Computed values

Formula, Case, Method, Remark, Result
low-density amorphous InGaZnO₄ (5.53 g/cm³) with an O vacancy, -, r2SCAN, a learned potential made the glass; not checked against measurements, "standard deviation over sites of the lowest single-hop barrier (charge +2, the vacancy moves) 0.32 eV"
amorphous SiO2 with 4.1 OH per nm², "C atom (in a molecule with no bond to the surface; bonded to 2 H and 2 C; one of 2 alike) of intact adsorbed BuPO3H2, coverage 0.69 per nm²", r2SCAN ΔSCF on r2SCAN+rVV10 geometries, "not checked against measurements; one small patch, and a learned potential made the glass; the surface is metastable, as it has a lower form", "core-level C 1s binding-energy shift (relative to C bonded to 2 H and 2 C in gaseous BuPO3H2, 1.52 and 1.52 Å from its heavy neighbours) -0.71 eV; initial-state part of the C 1s shift (relative to C bonded to 2 H and 2 C in gaseous BuPO3H2, 1.52 and 1.52 Å from its heavy neighbours) 0.04 eV; final-state (screening) part of the C 1s shift (relative to C bonded to 2 H and 2 C in gaseous BuPO3H2, 1.52 and 1.52 Å from its heavy neighbours) -0.75 eV"